Calculations on phosphorus at the sulfur position in beta-disodium disulfide (under +1% of biaxial strain in the (0001) plane, 1 in 16) with GGA-PBE (remark: doubtful: it includes the strain energy of another functional's geometry) yield an energy of substitution of 1.73 eV.
With r²SCAN, we obtain for oxygen at the nitrogen position in Ca2NCl (calcium nitride chloride) in #166 (1 in 7) an energy of substitution of -2.39 eV.